First-principles data

| crystal | symmetry | method | largest atomic magnetic moment [Bohr magnetons] | saturation magnetic polarisation Js [T] | energy gain of the FM state over the most stable alternative spin configuration [meV per magnetic atom] |
|---|---|---|---|---|---|
| orthorhombic RbFeZnAs2 | #67 | r2SCAN+rVV10 | 3.07 | 0.00 | -357.5 |